DFT results

hexagonal Ba-Sr-Sn compound BaSrSn [P-62m] | HSE06 hybrid DFT | calculated band-gap energy: 0.00 eV
rhombohedral Be₂(BO₃)F [R-3c] | HSE06 hybrid DFT | calculated band-gap energy: 8.16 eV
trigonal cerium magnesium iodide CeMgI₆ [P-31m] | r2SCAN+rVV10 | calculated band-gap energy: 0.69 eV
cubic yttrium manganese sulfide Y₆MnS₈ [Fm-3m] | HSE06 hybrid DFT | calculated band-gap energy: 0.00 eV
trigonal CsCu₃Zn₂Ti₂O₁₀Cl [P-3m1] | r2SCAN meta-GGA | calculated band-gap energy: 0.00 eV
tetragonal Sm-Ir compound Sm₅Ir₃ [P4/ncc] | r2SCAN meta-GGA (remark: 4f levels left out) | calculated band-gap energy: 0.00 eV
monoclinic CH₃NH₃PoI₃ [Pm] | HSE06 hybrid DFT | calculated band-gap energy: 0.00 eV
tetragonal Tl₂ZnGeSe₄ [I-42m] | HSE06 hybrid DFT | calculated band-gap energy: 0.91 eV
monoclinic rubidium potassium uranium bromide Rb₂KUBr₆ [C2/m] | r2SCAN+U | calculated band-gap energy: 2.37 eV
novgorodovaite (Ca₂(C₂O₄)Cl₂·2H₂O) | GW (G0W0 from r2SCAN) | calculated band-gap energy: 7.24 eV
orthorhombic silver sulfide Ag₂S [Cmcm] | HSE06 hybrid DFT | calculated band-gap energy: 2.09 eV [experimental value: Ag2S (P21/c): band gap 1.1 eV (approximate value)]
orthorhombic potassium erbium copper sulfide KEr₂CuS₄ [Cmcm] | HSE06 hybrid DFT (remark: 4f levels left out) | calculated band-gap energy: 1.96 eV
orthorhombic lithium copper sulfide Li₃CuS₂ [Ibam] | HSE06 hybrid DFT | calculated band-gap energy: 3.09 eV
tetragonal strontium zirconium nitride SrZrN₂ [I-42d] | HSE06 hybrid DFT | calculated band-gap energy: 3.19 eV
TlSbCl6 [C2/c] | HSE06 hybrid DFT | calculated band-gap energy: 3.41 eV
trigonal scandium protactinium molybdenum oxide ScPaMoO₆ [P-31c] | HSE06 hybrid DFT | calculated band-gap energy: 1.32 eV
hexagonal lanthanum nickel aluminum sulfide La₃NiAlS₇ [P6₃] | HSE06 hybrid DFT | calculated band-gap energy: 2.98 eV
rhombohedral ordered Zr₀.₂₅Ti₀.₇₅Se₂ [R-3m] | HSE06 hybrid DFT | calculated band-gap energy: 0.12 eV
rhombohedral Eu₆TeO₁₂ [R-3] | HSE06 hybrid DFT | calculated band-gap energy: 3.21 eV
YAgSeS [R-3m] | HSE06 hybrid DFT | calculated band-gap energy: 2.42 eV
monoclinic Cu₃PSe₃S [Cm] | HSE06 hybrid DFT | calculated band-gap energy: 1.13 eV
orthorhombic Ca₂Sn | HSE06 hybrid DFT | calculated band-gap energy: 0.39 eV [experimental value: band gap 0.9 eV (298 K, from conductivity slope or optical absorption edge, not stated which)]
rhombohedral Na₂AmIO₆ [R-3] | HSE06 hybrid DFT | calculated band-gap energy: 2.72 eV
monoclinic sodium thallium manganese bromide NaTlMnBr₄ [P2₁/m] | r2SCAN+U+rVV10 | calculated band-gap energy: 3.94 eV